Simulation summary

La2MgTl (space group Fm-3m)
functional: PBEsol
remark: without LO-TO splitting
highest zone-center phonon: 185 cm⁻¹

marcasite-type ruthenium diantimonide, +2.4% equibiaxial strain in (001), other strain components zero
functional: vdW-DF-C09
remark: without LO-TO splitting
highest zone-center phonon: 223 cm⁻¹

monoclinic Ag2 Ga1 Lu1 O4 (space group C2/m, monoclinic)
functional: SevenNet-0 (machine-learned potential)
remark: without LO-TO splitting
highest zone-center phonon: 614 cm⁻¹

antiperovskite Ca₃PbO (space group Pm3̄m, cubic), +1% uniaxial strain parallel to [110]
functional: r²SCAN
remark: without LO-TO splitting
highest zone-center phonon: 298 cm⁻¹

rhombohedral C1 In1 N1 Ti1 (space group R3m, rhombohedral)
functional: PET-MAD-S 1.6 (machine-learned potential)
remark: without LO-TO splitting
highest zone-center phonon: 659 cm⁻¹

trigonal Br1 Cd2 Sb1 (space group P3m1, trigonal)
functional: PBEsol
remark: without LO-TO splitting
highest zone-center phonon: 176 cm⁻¹

trigonal Pb3 S2 Se1 (space group P3̄m1, trigonal)
functional: PBE
remark: without LO-TO splitting
highest zone-center phonon: 220 cm⁻¹

NiAs-type scandium monotelluride, +3% biaxial strain parallel to (0001)
functional: PBE
remark: without LO-TO splitting
highest zone-center phonon: 208 cm⁻¹